Computed values

ordered Mg₂Si₀.₇₅Ge₀.₂₅ (No. 221) by PBE → transverse speed of sound in a polycrystal 4.469 km/s, elastic Debye temperature 526.2 K
Hf₂ZrTa₃N₆ (No. 189) by PBE → calculated band gap 0.0 eV